Simulation summary

- RbLiH2Br2Cl2 [C2], C2 order with 22% unlike pairs: PBEsol configurational energy relative to the ordered C2 structure containing 67% unlike pairs 4.293 meV/atom
- Mg2SiGeP2As2 [P1], P1 order with 58% unlike pairs: HSE06 configurational energy relative to the ordered C2 structure containing 67% unlike pairs -0.375 meV/atom
- ZnHgAs2P2 [C2], C2 order with 83% unlike pairs: WC (remark: doubtful: it includes the strain energy of another functional's geometry) configurational energy relative to the ordered C2 structure containing 67% unlike pairs 15.79 meV/atom